HfO2(-111) (monoclinic, clean surface), ordered monolayer of the thiol C11H25NS (R-SH → RS* + H*, R = 11-aminoundecyl, H* on a surface anion) | BEEF-vdW on rev-vdW-DF2 geometries (remark: not checked against measurements; a small difference, which magnifies errors; at one density or more, protons moved, so the layer isn't quite the equation's product) | reaction energy per additional molecule as coverage goes from 2.29 to 4.58 nm⁻² (negative if favourable) -0.8 eV
bare monoclinic ZrO2(-111), ordered monolayer of the phosphonic acid C12H27O3P (R-PO(OH)2 → RPO3H* + H*, R = dodecyl, H* on a surface anion) | rev-vdW-DF2 (remark: not checked against measurements; a small difference, which magnifies errors; at one density or more, a proton has passed between the heads, so the equation gives their average form; at one density or more, protons moved, so the layer isn't quite the equation's product) | reaction energy per additional molecule as coverage goes from 2.25 to 4.51 nm⁻² (negative if favourable) -2.6 eV